| Crystal | Space group | System | Method | Remark | Result |
|---|---|---|---|---|---|
| cubic InP | No. 216 | V_P defect, charge 0, spin 1/2, about D2d symmetry, nucleus: In with 3 P at 2.57 to 2.65 Å, with the most spin, mean of 4 alike | r2SCAN on HSE06 geometries | this charge is never the stable one; a mean over unlike nuclei or directions | Voronoi spin population of the atom 0.120 electrons |
| diamond cubic Si | Fd-3m | Co on Si's site, charge -1, spin 1, about Cs symmetry, nucleus: Si with 1 Co at 2.31 Å and 3 Si at 2.34 to 2.35 Å, 2.31 Å from the atom with the most spin | DD-PBE0 on HSE06 geometries | - | Voronoi spin population of the atom 0.099 electrons |
| wurtzite GaN | P63mc | interstitial Ni, charge +2, spin 1, about C3v symmetry, nucleus: Ni with 6 N at 2.08 to 2.33 Å and 6 Ga at 2.29 to 2.63 Å, part of the defect and with the most spin | r2SCAN on HSE06 geometries | - | Voronoi spin population of the atom 1.408 electrons |
| monoclinic HfO2 | P21/c | interstitial H next to interstitial O, charge 0, spin 1/2, about C1 symmetry, nucleus: Hf with 8 O at 2.04 to 2.30 Å, 2.18 Å from the atom with the most spin | HSE06 | this charge is never the stable one | Voronoi spin population of the atom -0.008 electrons; net s-electron spin within the atom's projector augmented-wave sphere -0.001 electrons; Np↑ − Np↓ in the atom's PAW sphere -0.001 electrons; d contribution to the site's PAW-sphere spin magnetisation -0.007 electrons |
| beta-Si3N4 | - | C_i defect, charge -1, spin 1/2, about Cs symmetry, nucleus: C with 1 N at 1.47 Å and 3 Si at 1.84 to 1.85 Å, part of the defect, 1.47 Å from the atom with the most spin | r2SCAN on HSE06 geometries | - | Voronoi spin population of the atom 0.026 electrons |
| 4H-SiC | - | V_Si defect, 4H polytype, charge -1, spin 3/2, on the hexagonal site of Si, about C3v symmetry, nucleus: Si with 4 C at 1.84 to 1.90 Å, 1.84 Å from the atom with the most spin, mean of 3 alike | PBEsol on HSE06 geometries | - | Voronoi spin population of the atom 0.013 electrons |
| InGaZnO4 | No. 10 | Pt_Ga defect, Ga and Zn ordered in rows, charge +2, spin 1/2, about C1 symmetry, nucleus: Pt with 5 O at 1.85 to 2.03 Å, part of the defect and with the most spin | r2SCAN on HSE06 geometries | - | Voronoi spin population of the atom 0.412 electrons |
| alpha-quartz SiO2 | P3221 | interstitial F next to interstitial H, charge +1, spin 1/2, about C1 symmetry, nucleus: Si with 4 O at 1.59 to 1.69 Å, 1.69 Å from the atom with the most spin | PBEsol on HSE06 geometries | HSE06, which gave the structure, may spread the hole too far | Voronoi spin population of the atom -0.007 electrons |
| sinoite (Si2N2O) | - | Ti_Si defect, charge -1, spin 1/2, about C1 symmetry, nucleus: Ti with 1 O at 1.84 Å and 3 N at 1.95 to 1.97 Å, part of the defect and with the most spin | HSE06 | - | Voronoi spin population of the atom 0.875 electrons; net s-electron spin within the atom's projector augmented-wave sphere 0.007 electrons; Np↑ − Np↓ in the atom's PAW sphere 0.008 electrons; d contribution to the site's PAW-sphere spin magnetisation 0.839 electrons |
| zincblende SiGe | No. 216 | V_Si–B_Si complex, an ordered alloy, charge -1, spin 1, about Cs symmetry, nucleus: Si with 4 Ge at 2.40 to 2.42 Å, 2.42 Å from the atom with the most spin, mean of 2 alike | DD-PBE0 on HSE06 geometries | - | Voronoi spin population of the atom 0.057 electrons |
| hafnon (HfSiO4) | - | V_O–V_O complex, charge -1, spin 1/2, about C1 symmetry, nucleus: Si with 3 O at 1.68 to 1.70 Å, 2.75 Å from the atom with the most spin | HSE06 | this charge is never the stable one | Voronoi spin population of the atom 0.096 electrons; net s-electron spin within the atom's projector augmented-wave sphere 0.001 electrons; Np↑ − Np↓ in the atom's PAW sphere 0.012 electrons; d contribution to the site's PAW-sphere spin magnetisation 0.009 electrons |
| hexagonal La2O3 | - | V_O–V_O complex, charge -3, spin 3/2, on the O site with 4 La at a mean 2.39 Å and the O site with 4 La at a mean 2.39 Å, about C2h symmetry, nucleus: La with 5 O at 2.40 to 2.90 Å, with the most spin, mean of 2 alike | DD-PBE0 on HSE06 geometries | the ground state is unsure | Voronoi spin population of the atom 0.540 electrons |
| zinc-blende GaAs | F-43m | vacancy of Ga next to interstitial H, charge -1, spin 1/2, about Cs symmetry, nucleus: Ga with 4 As at 2.43 to 2.47 Å, 2.43 Å from the atom with the most spin, mean of 2 alike | DD-PBE0 on HSE06 geometries | probably depends on the cell's size | Voronoi spin population of the atom 0.006 electrons |
| HfZrO4 | Pc | F on O's site next to interstitial H, polar orthorhombic phase, Hf and Zr in alternate (001) planes, charge +1, spin 1/2, on the O site with 1 Hf and 2 Zr at a mean 2.11 Å, about C1 symmetry, nucleus: Hf with 7 O at 2.04 to 2.27 Å, 3.22 Å from the atom with the most spin | r2SCAN on HSE06 geometries | this charge is never the stable one | Voronoi spin population of the atom 0.095 electrons |
| corundum (Al2O3) | - | Sn_Al defect, charge 0, spin 1/2, about C3 symmetry, nucleus: Sn with 6 O at 2.07 to 2.21 Å, part of the defect and with the most spin | HSE06 | this charge is never the stable one | Voronoi spin population of the atom 0.403 electrons; net s-electron spin within the atom's projector augmented-wave sphere 0.497 electrons; Np↑ − Np↓ in the atom's PAW sphere 0.017 electrons; d contribution to the site's PAW-sphere spin magnetisation 0.002 electrons; f-electron spin density integrated over the atomic PAW sphere 0.014 electrons |
| C | No. 227 | Cl_C defect, charge -1, spin 1, about C2v symmetry, nucleus: C with 4 C at 1.53 to 1.55 Å, 2.33 Å from the atom with the most spin, mean of 2 alike | r2SCAN on HSE06 geometries | - | Voronoi spin population of the atom 0.017 electrons |
| 2H-AlN | - | Al_N defect, charge 0, spin 1, about C3v symmetry, nucleus: N with 4 Al at 1.87 to 1.92 Å, 3.17 Å from the atom with the most spin, mean of 6 alike | r2SCAN on HSE06 geometries | - | Voronoi spin population of the atom 0.064 electrons |